Computed values

crystal & space group & method & result \\
\hline
MoNb4Sb4 & I4/m & r2SCAN meta-GGA & average Bader charge of Nb 0.81 e; average Bader charge of Mo -0.18 e; average Bader charge of Sb -0.76 e \\
AuLaOSe & P4bm & r2SCAN + spin-orbit coupling & electronic band gap at the r2SCAN+SOC level 1.45 eV \\
BiMg2MnO6 & Cmcm & r2SCAN+U & magnetization M 0.00 μB/atom \\
copper germanium telluride (Cu2GeTe3) & Fdd2 & r2SCAN+rVV10 & plasma frequency ωp 0.79 eV; square root of the mean-square Fermi velocity 2.82 ×10⁵ m/s; bulk resistivity × electron mean free path 233 ×10⁻¹⁶ Ω m²; ωp,min 0.55 eV; largest intraband plasma frequency 1.00 eV; product of resistivity and electron mean free path along the most favourable axis 155 ×10⁻¹⁶ Ω m² \\